Simulation summary

amorphous In-Ga-Zn-O (In:Ga:Zn = 1:3:6), Zn atom (bonded to 4 O at 1.94 to 2.09 Å), defect-free, melt-quenched sample 4 by HSE06 on r2SCAN geometries (remark: such values missed their lab check; a learned potential made the glass) -> ⁶⁷Zn NQCC (C_Q) 16.7 MHz
amorphous InGaZnO4 (cooled at 270 K/ps), Zn atom (bonded to 4 O; 2.70 Å from the defect) at interstitial H (charge -1; as a hydroxyl; nearest metals Zn at 2.4 Å, Ga at 2.4 Å, Ga at 2.5 Å, In at 2.7 Å and Zn at 2.7 Å) by r²SCAN (remark: such values missed their lab check; a learned potential made the glass; the structure isn't a minimum in HSE06; it may ionize in a larger cell; metals trap two of the electrons, and in HSE06 such forms are almost never as stable as charge +1) -> ⁶⁷Zn NQCC (C_Q) 15.4 MHz, quadrupole asymmetry parameter η 0.81